DFT results

| crystal | theory | remark | result |
|---|---|---|---|
| lone Sb adatom at a step of Al(100) whose edge runs along a close-packed row | RPBE | the same calculation in r2SCAN+rVV10 missed its lab check on barriers | upper-terrace surface diffusion activation energy, hop mechanism 0.611 eV; migration barrier along the step bottom, by hopping 0.365 eV; energy barrier for an adatom at the upper step edge to hop down to the lower terrace 0.759 eV; ES barrier for descent by hopping, E$_{saddle}$(step) − E$_{saddle}$(terrace) 0.142 eV; descent saddle-point energy for the exchange mechanism, relative to the upper-edge adsorption site 1.026 eV; step-edge (Ehrlich–Schwoebel) barrier for interlayer exchange, descent saddle minus terrace saddle 0.408 eV |
| Zn/Zn(0001), single adatom at a B-type step | PBEsol | the same calculation in r2SCAN+rVV10 missed its lab check on barriers | upper-terrace surface diffusion activation energy, hop mechanism 0.029 eV; migration barrier along the step bottom, by hopping 0.279 eV; energy barrier for an adatom at the upper step edge to hop down to the lower terrace 0.010 eV; ES barrier for descent by hopping, E$_{saddle}$(step) − E$_{saddle}$(terrace) -0.047 eV; descent saddle-point energy for the exchange mechanism, relative to the upper-edge adsorption site 0.044 eV; step-edge (Ehrlich–Schwoebel) barrier for interlayer exchange, descent saddle minus terrace saddle -0.013 eV |
| lone Co adatom at a step of Mo(110) whose edge runs along a close-packed row | r2SCAN+rVV10 | this method missed its lab check on barriers; the search for paths was incomplete; a saddle lies slightly off the traced path; functionals disagree on its spin; the slab's magnetism may be an artefact | upper-terrace surface diffusion activation energy, hop mechanism 0.408 eV; migration barrier along the step bottom, by hopping 0.414 eV; energy barrier for an adatom at the upper step edge to hop down to the lower terrace 0.849 eV; ES barrier for descent by hopping, E$_{saddle}$(step) − E$_{saddle}$(terrace) 0.675 eV; descent saddle-point energy for the exchange mechanism, relative to the upper-edge adsorption site 0.913 eV; step-edge (Ehrlich–Schwoebel) barrier for interlayer exchange, descent saddle minus terrace saddle 0.739 eV |
| isolated Bi(ads) at step B (triangular microfacet) of Pd(111) | r2SCAN+rVV10 | this method missed its lab check on barriers; the slab's magnetism may be an artefact | upper-terrace surface diffusion activation energy, hop mechanism 0.119 eV; migration barrier along the step bottom, by hopping 0.582 eV; descent saddle-point energy for the exchange mechanism, relative to the upper-edge adsorption site 0.160 eV; step-edge (Ehrlich–Schwoebel) barrier for interlayer exchange, descent saddle minus terrace saddle 0.109 eV |
| a single Pt adatom at a close-packed step of V(110) | RPBE | the same calculation in r2SCAN+rVV10 missed its lab check on barriers; the program warned about an electronic state | upper-terrace surface diffusion activation energy, hop mechanism 0.427 eV; energy barrier for an adatom at the upper step edge to hop down to the lower terrace 1.162 eV; descent saddle-point energy for the exchange mechanism, relative to the upper-edge adsorption site 0.360 eV |
| lone Zn adatom at a step of Ta(110) whose edge runs along a close-packed row | PBEsol | the same calculation in r2SCAN+rVV10 missed its lab check on barriers | upper-terrace surface diffusion activation energy, hop mechanism 0.200 eV; migration barrier along the step bottom, by hopping 0.258 eV; energy barrier for an adatom at the upper step edge to hop down to the lower terrace 0.396 eV; ES barrier for descent by hopping, E$_{saddle}$(step) − E$_{saddle}$(terrace) 0.295 eV; descent saddle-point energy for the exchange mechanism, relative to the upper-edge adsorption site 0.888 eV; step-edge (Ehrlich–Schwoebel) barrier for interlayer exchange, descent saddle minus terrace saddle 0.787 eV |
| isolated Au(ads) at step B (triangular microfacet) of Zr(0001) | r2SCAN+rVV10 | this method missed its lab check on barriers; the slab's magnetism may be an artefact | upper-terrace surface diffusion activation energy, hop mechanism 0.146 eV; migration barrier along the step bottom, by hopping 0.343 eV; energy barrier for an adatom at the upper step edge to hop down to the lower terrace 0.695 eV; ES barrier for descent by hopping, E$_{saddle}$(step) − E$_{saddle}$(terrace) 0.547 eV; descent saddle-point energy for the exchange mechanism, relative to the upper-edge adsorption site 0.436 eV; step-edge (Ehrlich–Schwoebel) barrier for interlayer exchange, descent saddle minus terrace saddle 0.288 eV |